Q: What does r²SCAN give for CoPt5Zn4 (P4/mmm)?
A: The magnetization M is 0.25 μ_B/atom.

Task: estimate the r2SCAN+rVV10 result for monoclinic Co₂Al₃Ni₃ (Pm, #6).
Answer: magnetization M 0.37 μ_B/atom

Q: What does TM give for trigonal Ba₃SrFe₂Se₉ (P3m1, #156) (remark: not the ground state)?
A: The magnetization M is 0.00 μ_B/atom.

Task: estimate the PBEsol result for Np2Te5 (P42/nmc) (+1.5% uniaxial strain along [110], other dimensions held) (remark: doubtful: the k-mesh, or the interpolation on it, may be too coarse).
Answer: magnetization M 0.92 μ_B/atom

Task: estimate the LDA result for tetragonal MgCdCo₂Ni₂In₂ (P4̄m2, #115).
Answer: magnetization M 0.00 μ_B/atom

Task: estimate the PBEsol result for trigonal Sr₃MgFe₂O₉ (P3m1, #156).
Answer: magnetization M 0.00 μ_B/atom

Task: estimate the LDA result for tetragonal Mn₂RuAuSb₂ (P4̄m2, #115).
Answer: magnetization M 1.18 μ_B/atom

Task: estimate the r²SCAN result for DyInCu3Au (R3m).
Answer: magnetization M 0.82 μ_B/atom

Task: estimate the r²SCAN result for trigonal Mo₃MnGa₂C₂ (P3m1, #156).
Answer: magnetization M 0.29 μ_B/atom

Q: What does PBEsol give for cubic Sc₃TiO (Pm3̄m, #221) (remark: not the ground state)?
A: The magnetization M is 0.39 μ_B/atom.

Task: estimate the PBEsol+SOC result for tetragonal Ca₃Mn₂O₇ (I4/mmm, #139) (remark: not the ground state).
Answer: magnetization M 0.50 μ_B/atom

Task: estimate the PBEsol result for GdZn2Ge2 (I4/mmm).
Answer: magnetization M 1.39 μ_B/atom

Task: estimate the WC result for CrPd5Cu2 (I4/mmm) (remark: not the ground state).
Answer: magnetization M 0.35 μ_B/atom

Q: What does r²SCAN give for orthorhombic Cr₃Fe (Cmcm, #63) ((001) biaxial strain, ε∥ = -2.4%, ε⊥ = 0) (remark: doubtful)?
A: The magnetization M is 0.50 μ_B/atom.

Q: What does MS-B86bl give for hexagonal Ni₃In (+4.5% biaxial strain parallel to (0001))?
A: The magnetization M is 0.23 μ_B/atom.

Q: What does PBEsol give for tetragonal FePt₂Ga (I4/mmm, #139) (+1% [001] uniaxial strain)?
A: The magnetization M is 0.83 μ_B/atom.